Simulation summary

* 3C-SiC (space group F-43m), Ta incorporated on the Si sublattice, N_defect = 1e20 cm^-3, charge state +1, free-carrier scattering omitted: PBEsol (partly with r2SCAN force constants) + T-matrix and Boltzmann transport (remark: the same calculation in r2SCAN missed its lab check on dopants that give free carriers; the defect's scattering is probably a little low; from a small supercell, whose images affect the defect strongly) κ_L (300 K, defect IFC perturbation only) 305 W m⁻¹ K⁻¹
* MgO, B interstitial, N_defect = 1e20 cm^-3, charge state +3, free-carrier scattering omitted: PBEsol (partly with r2SCAN force constants) + T-matrix and Boltzmann transport (remark: the same calculation in r2SCAN missed its lab check on dopants that give free carriers; the defect's scattering is probably a little low) lattice thermal conductivity κ_L at 300 K for a boundary mean free path of 20 nm 14.1 W m⁻¹ K⁻¹, lattice thermal conductivity κ_L at 300 K for a boundary mean free path of 100 nm 20.7 W m⁻¹ K⁻¹, lattice thermal conductivity κ_L at 300 K for a boundary mean free path of 1000 nm 27.6 W m⁻¹ K⁻¹
* rhombohedral ZnInGaO4 (space group R3m), B incorporated on the Ga sublattice, ordered structure, neutral defects, concentration 1 × 10²⁰ cm⁻³, directionally averaged: HSE06 (partly with r2SCAN force constants) + T-matrix and Boltzmann transport (remark: the same calculation in r2SCAN missed its lab check; the real, disordered material conducts heat much less well) lattice thermal conductivity κ_L at 300 K for a boundary mean free path of 20 nm 4.90 W m⁻¹ K⁻¹, lattice thermal conductivity κ_L at 300 K for a boundary mean free path of 100 nm 8.45 W m⁻¹ K⁻¹, lattice thermal conductivity κ_L at 300 K for a boundary mean free path of 1000 nm 14.5 W m⁻¹ K⁻¹
* GaAs, Ta incorporated on the Ga sublattice, charge q = 0, 2S = 2, n_def = 1×10²⁰ cm⁻³: r2SCAN + T-matrix and Boltzmann transport (remark: this method missed its lab check; leaves out scattering by the defect's spin or reorientation) κ_lat at 300 K with the defects modeled as pure mass disorder 27.0 W m⁻¹ K⁻¹, κ_L (300 K, defect IFC perturbation only) 33.2 W m⁻¹ K⁻¹
* alpha-Al2O3 (space group R-3c), H interstitial, -1 charge state, 1 × 10²⁰ defects per cm³, excluding scattering by free carriers, isotropic average: PBEsol (partly with r2SCAN force constants) + T-matrix and Boltzmann transport (remark: the same calculation in r2SCAN missed its lab check on dopants that give free carriers; the defect's scattering is probably a little low) κ_L (300 K, massless defect, IFC perturbation only) 31.9 W m⁻¹ K⁻¹
* β-Si3N4, Al incorporated on the Si sublattice, N_defect = 1e20 cm^-3, charge state -1, free-carrier scattering omitted: PBEsol (partly with r2SCAN force constants) + T-matrix and Boltzmann transport (remark: the same calculation in r2SCAN missed its lab check on dopants that give free carriers; the defect's scattering is probably a little low; this method makes the pure crystal's conductivity far too high) lattice thermal conductivity perpendicular to the c axis at 300 K 94.4 W m⁻¹ K⁻¹, lattice thermal conductivity along the c axis at 300 K 202 W m⁻¹ K⁻¹
* AlN, C incorporated on the Al sublattice, defects of charge +1, no scattering by free electrons or holes, mean over crystal directions: HSE06 (partly with r2SCAN force constants) + T-matrix and Boltzmann transport (remark: the same calculation in r2SCAN missed its lab check on dopants that give free carriers; the defect's scattering is probably a little low) lattice thermal conductivity at 300 K for a defect concentration of 1 × 10¹⁷ cm⁻³ 340 W m⁻¹ K⁻¹, lattice thermal conductivity κ_L (300 K, 1e18 defects/cm³) 338 W m⁻¹ K⁻¹, lattice heat conductivity for 1 × 10¹⁹ defects per cubic centimeter at 300 K 322 W m⁻¹ K⁻¹, κ_ph (T = 300 K, N_def = 1 × 10²⁰ cm⁻³) 240 W m⁻¹ K⁻¹, lattice part of the thermal conductivity at 300 K with 1 × 10²¹ defects per cm³ 119 W m⁻¹ K⁻¹
* cubic BAs, Mg interstitial, defects of charge +2, ignoring scattering from mobile carriers: PBEsol (partly with r2SCAN force constants) + T-matrix and Boltzmann transport (remark: the same calculation in r2SCAN missed its lab check on dopants that give free carriers; from a small supercell, whose images affect the defect strongly) lattice thermal conductivity at 300 K for a defect concentration of 1 × 10¹⁷ cm⁻³ 1230 W m⁻¹ K⁻¹, lattice thermal conductivity κ_L (300 K, 1e18 defects/cm³) 1030 W m⁻¹ K⁻¹, lattice heat conductivity for 1 × 10¹⁹ defects per cubic centimeter at 300 K 492 W m⁻¹ K⁻¹, κ_ph (T = 300 K, N_def = 1 × 10²⁰ cm⁻³) 167 W m⁻¹ K⁻¹, lattice part of the thermal conductivity at 300 K with 1 × 10²¹ defects per cm³ 72.1 W m⁻¹ K⁻¹
* beta-Ga2O3 (space group C2/m), Er incorporated on the Ga sublattice, octahedral Ga position, charge q = 0, defect density 1e20 cm⁻³, isotropic average: PBEsol (partly with r2SCAN force constants) + T-matrix and Boltzmann transport (remark: the same calculation in r2SCAN missed its lab check) κ_lat at 300 K with the defects modeled as pure mass disorder 14.9 W m⁻¹ K⁻¹, κ_L (300 K, defect IFC perturbation only) 14.5 W m⁻¹ K⁻¹
* InAs, P incorporated on the As sublattice, charge state 0, 1×10²⁰ defects per cm³: r2SCAN + T-matrix and Boltzmann transport (remark: this method missed its lab check; the host's gap nearly or wholly closes in this functional) κ_lat at 300 K with the defects modeled as pure mass disorder 22.5 W m⁻¹ K⁻¹, κ_L (300 K, defect IFC perturbation only) 23.6 W m⁻¹ K⁻¹
* diamond-cubic Ge (space group Fd-3m), Ca on Ge's site, charge -2, Ca relaxed off the site, like an interstitial beside a vacancy, no free-carrier scattering: HSE06 (partly with r2SCAN force constants) + T-matrix and Boltzmann transport (remark: the same calculation in r2SCAN missed its lab check on dopants that give free carriers; from a small supercell, whose images affect the defect strongly) lattice thermal conductivity at 300 K for a defect concentration of 1 × 10¹⁷ cm⁻³ 66.2 W m⁻¹ K⁻¹, lattice thermal conductivity κ_L (300 K, 1e18 defects/cm³) 64.0 W m⁻¹ K⁻¹, lattice heat conductivity for 1 × 10¹⁹ defects per cubic centimeter at 300 K 51.8 W m⁻¹ K⁻¹, κ_ph (T = 300 K, N_def = 1 × 10²⁰ cm⁻³) 26.1 W m⁻¹ K⁻¹
* cubic C (space group Fd-3m), Ce substitutional, charge state 0, 1×10²⁰ defects per cm³: r2SCAN + T-matrix and Boltzmann transport (remark: this method missed its lab check) κ_lat at 300 K with the defects modeled as pure mass disorder 512 W m⁻¹ K⁻¹, κ_L (300 K, defect IFC perturbation only) 516 W m⁻¹ K⁻¹